First-principles data

[GGA-PBEsol] Co2PdNi (space group P-6m2, hexagonal): lowest zone-centre optic mode frequency (negative when imaginary) = 51.80 cm⁻¹
[GGA-PBEsol] ScInMnSe3 (space group Cmcm, orthorhombic) (remark: not the ground state): lowest zone-centre optic mode frequency (negative when imaginary) = 20.52 cm⁻¹
[GGA-PBEsol] CrIr5 (space group P4/mmm): lowest zone-centre optic mode frequency (negative when imaginary) = 83.71 cm⁻¹
[GGA-PBEsol] TaNb3Mo (space group P-1, triclinic): lowest zone-centre optic mode frequency (negative when imaginary) = 113.1 cm⁻¹